DFT results

At the HISS level, an N dangling bond bonded to two Si and one Ga, close to the interface of Si₃N₄ on polar Al₀.₂₅Ga₀.₇₅N faces (1.1 Å into the amorphous Si3N4 from interface 1, the metal face, (0001), of Al0.25Ga0.75N against Si3N4) (remark: one site in one model; the same calculation in HSE06 missed its lab check) shows a +1/0 trap level above the Al₀.₂₅Ga₀.₇₅N valence band edge of 1.81 eV and a 0/-1 trap level above the Al₀.₂₅Ga₀.₇₅N valence band edge of 2.14 eV. According to hybrid DFT (HSE06), O vacancy close to the Al₀.₂₅Ga₀.₇₅N(0001)/Al₂O₃ interface (1.7 Å deep in a-Al₂O₃ on N-face Al₀.₂₅Ga₀.₇₅N (0001̄), interface 2, 3 Al neighbours) (remark: one site in one model; a metastable level; a lower structure may be missing; this method missed its lab check) has a +2/+1 trap level above the Al₀.₂₅Ga₀.₇₅N valence band edge of 2.95 eV, a thermodynamic transition level (+2/+1), energy below the conduction band edge of Al₀.₂₅Ga₀.₇₅N of 0.77 eV, an E(+2/+1) − E_V, with E_V of amorphous Al₂O₃ of 3.84 eV and a trap level (+2/+1) below E_C of a-Al₂O₃ of 1.60 eV.